Mg2Ag3Zn in Cmmm by DFT-r2SCAN => elastic constant (C44) 62.0 GPa, elastic constant (C55) 53.7 GPa, elastic constant (C66) 14.3 GPa
Cs3LaY2S6 in C2/m by r²SCAN+rVV10 => electron mass (at 6° from the normal to the ab plane) 0.59 m_e, electron mass (across that direction) 0.50 m_e